Calculated properties

| Compound | Symmetry | Theory | Remark | Heat of formation [eV/atom] |
|---|---|---|---|---|
| Mn4Al3Ga9 | P2/m, No. 10 | r2SCAN | doubtful: it includes the strain energy of another functional's geometry | -0.10 |